DFT (PBEsol) gives a (111)-oriented surface of face-centered cubic ruthenium (6.5 Å thick film) a surface energy of 2.63 J m⁻².

PET-MAD-S 1.6 (machine-learned potential) gives a (110)-oriented surface of Hf6Al2CN (space group C2/m) (6.3 Å thick film) a surface energy of 2.33 J m⁻².

DFT (PBE) gives the (010) surface of AuCu3Sn4 (space group C2/m) (6.4 Å film) a surface energy of 0.76 J m⁻².

DFT (PBE) gives a (11-20)-oriented surface of NiAs-type chromium monotelluride (4.1 Å thick film) a surface energy of 0.28 J m⁻².

MACE-MPA-0 (machine-learned potential) predicts that the (001) surface of CoFe (space group Imma) (8.1 Å film) has a surface energy of 2.30 J m⁻².

DFT-LDA gives a (010)-oriented surface of tantalum pentoxide (Ta2O5) (space group Pmmn) (19.7 Å thick film) (remark: doubtful: it includes the strain energy of another functional's geometry) a surface energy of 1.01 J m⁻².

DFT (PBEsol) predicts that a (100)-oriented surface of TaNb3V2C6 (space group C2/m) (4.6 Å thick film) has a surface energy of 3.38 J m⁻².

DFT (PBEsol) gives a (100)-oriented surface of PbFCl-type SrFBr (10.5 Å thick film) a surface energy of 0.48 J m⁻².